First-principles data

At the LDA level, a (010) slab of MoFeAl6 intermetallic [C2/m, no. 12] (9.1 Å film) (remark: doubtful: it includes the strain energy of another functional's geometry) shows a surface energy γ of 1.9 J/m^2. At the r²SCAN+rVV10 level, a (10-10) slab of CoPd intermetallic [R-3m, no. 166] (5.4 Å film) (remark: doubtful: it includes the strain energy of another functional's geometry) shows a surface energy γ of 2.0 J/m^2. At the PET-MAD-S 1.6+D3(BJ) (machine-learned potential) level, the (11-20) surface of InGaSb2 [P3m1] (4.5 Å film) shows a surface energy γ of 0.5 J/m^2. According to LDA, the WC-type molybdenum mononitride(11-20) surface (4.3 Å film) (remark: doubtful: it includes the strain energy of another functional's geometry) has a surface energy γ of 2.7 J/m^2. At the PET-OMAD-S (machine-learned potential) level, the (001) surface of WMo [P21/m] (15.4 Å film) shows a surface energy γ of 3.6 J/m^2. At the LDA level, the Hg2ZnSeTe2(100) surface [I-4m2, no. 119] (6.7 Å film) (remark: doubtful: it includes the strain energy of another functional's geometry) shows a surface energy γ of 0.4 J/m^2. At the MACE-MPA-0 (machine-learned potential) level, the Ti2N2O(010) surface [Cc, no. 9] (5.1 Å film) shows a surface energy γ of 1.3 J/m^2. According to PET-OMat-S (machine-learned potential), the rutile chromium(IV) oxide(100) surface [P4_2/mnm, no. 136] (6.7 Å film) has a surface energy γ of 1.2 J/m^2. According to LDA, a (001) slab of molybdenum chromium silicide MoCrSi2 [P2_1, no. 4] (4.7 Å film) (remark: doubtful: it includes the strain energy of another functional's geometry) has a surface energy γ of 2.6 J/m^2. According to LDA, the (110) surface of Li2SiO3 [Cmc21] (4.6 Å film) has a surface energy γ of 1.8 J/m^2. At the MACE-MPA-0 (machine-learned potential) level, a (110) slab of CdTe (cadmium(II) telluride) (14.0 Å film) shows a surface energy γ of 0.2 J/m^2. At the PBEsol level, the (001) surface of LaNbO4 [I41/a] (8.8 Å film) shows a surface energy γ of 0.8 J/m^2. According to PBEsol, a (311) slab of Rh (elemental rhodium) (11.4 Å film) has a surface energy γ of 2.9 J/m^2. At the r²SCAN level, a (110) slab of AlAs (aluminium arsenide) (12.0 Å film) shows a surface energy γ of 0.9 J/m^2. At the LDA level, the ordered GaP0.6As0.4(11-20) surface [R3m, no. 160] (4.0 Å film) (remark: doubtful: it includes the strain energy of another functional's geometry) shows a surface energy γ of 0.7 J/m^2. At the PBEsol level, the (110) surface of orthorhombic CrVO4 [Cmcm] (13.8 Å film) shows a surface energy γ of 1.4 J/m^2. According to PBE, the Na2HCl(11-20) surface [R-3m, no. 166] (7.4 Å film) (remark: doubtful: it includes the strain energy of another functional's geometry) has a surface energy γ of 0.3 J/m^2. According to r²SCAN, the HfSiC2(11-20) surface [P3m1, no. 156] (5.0 Å film) has a surface energy γ of 1.9 J/m^2. In the lab, Ag (Fm-3m) shows a mean surface energy of 1.13 J/m². At the r²SCAN level, a (001) slab of Ag (metallic silver) (4.1 Å film) shows a surface energy γ of 1.0 J/m^2. At the SevenNet-0 (machine-learned potential) level, the ordered Ta0.5Nb0.5(010) surface [Cmme, no. 67] (9.4 Å film) shows a surface energy γ of 2.4 J/m^2. At the AM05 level, a (11-20) slab of scandium copper aluminum oxide ScCu2AlO4 [P-3m1, no. 164] (4.5 Å film) (remark: doubtful: it includes the strain energy of another functional's geometry) shows a surface energy γ of 1.3 J/m^2. According to PBEsol, a (100) slab of LiCoPO4 (lithium cobalt(II) phosphate) [I-4, no. 82] (9.5 Å film) (remark: doubtful) has a surface energy γ of 0.7 J/m^2. According to PBEsol, a (001) slab of vanadium niobium selenide VNbSe4 [P2_1/c, no. 14] (11.5 Å film) has a surface energy γ of 0.7 J/m^2. At the PBEsol level, the (10-10) surface of MgNi2O3 [P-3m1] (5.1 Å film) (remark: doubtful) shows a surface energy γ of 1.7 J/m^2.